According to r²SCAN, a neutral zirconium vacancy defect (VZr) (site 2 of 2) in ScZr4Se8 [R-3m] (26-atom cell, chemical potentials of the pure elements) has an E_f of 4.6 eV. According to PET-OMat-S (machine-learned potential), a neutral Ga vacancy (site 3 of 4) in Ga4Al4P7As [R3m] (48-atom cell, from the pure elements) has an E_f of 4.3 eV. At the r²SCAN level, a neutral hafnium vacancy defect (VHf) in Be17Hf2 [R-3m] (supercell size: 38 atoms, chemical potential limit: Be-rich) shows an E_f of 2.6 eV. At the r2SCAN+rVV10 level, a neutral Ni vacancy (site 2 of 4) in V2Ni9Ge [P4/mmm] (48-atom cell, from the pure elements) (remark: doubtful: it includes the strain energy of another functional's geometry) shows an E_f of 2.1 eV. According to PBEsol, neutral antisite iron on the rhodium sublattice (FeRh) in CrFe4Rh [F-43m] (24-atom cell, chemical potentials of the pure elements) (remark: doubtful) has an E_f of 0.6 eV. According to r2SCAN+rVV10, neutral antisite aluminum on the copper sublattice (AlCu) (next to 3 Ag, 6 Al, 2 Cu and 3 Ni) in NiAgCu4Al2 [R3m] (32-atom cell, chemical potentials of the pure elements) has an E_f of -0.6 eV. At the AM05 level, a neutral fluorine vacancy defect (VF) (site 1 of 3) in Ag5InF8 [C2/m] (28-atom cell, chemical potentials of the pure elements) shows an E_f of 3.5 eV. At the HSE06 level, a neutral strontium vacancy defect (VSr) in Sr2AuIn6 [P-3] (27-atom cell, chemical potentials of the pure elements) (remark: doubtful: it includes the strain energy of another functional's geometry) shows an E_f of 2.2 eV. According to PET-OMat-S (machine-learned potential), a neutral iron vacancy defect (VFe) in FePd2Au [P4/mmm] (32-atom cell, chemical potentials of the pure elements) has an E_f of 1.2 eV. According to LDA, a neutral indium vacancy defect (VIn) (site 2 of 6) in ordered InP0.875As0.125 [Amm2] (32-atom cell, chemical potentials of the pure elements) (remark: doubtful: it includes the strain energy of another functional's geometry) has an E_f of 4.4 eV. According to HSE06, a neutral O vacancy (next to 2 Cu and 1 Hf) in CuInHfO4 [Pmc21] (28-atom cell, from the pure elements) (remark: doubtful: it includes the strain energy of another functional's geometry) has an E_f of 3.4 eV. At the PBEsol level, a neutral silicon vacancy defect (VSi) (site 3 of 8) in Sn3GeSi8 [P3m1] (48-atom cell, chemical potentials of the pure elements) (remark: doubtful) shows an E_f of 0.9 eV.